Simulation summary

magnesium monoxide, Br_O, charge state +1 by DFT-PBEsol -> on-site IFC of Br (isotropic) 17.1 eV/Å²
ZB GaAs, Br on As's site, charge +2 by DFT-PBEsol -> on-site IFC of Br (isotropic) 2.6 eV/Å²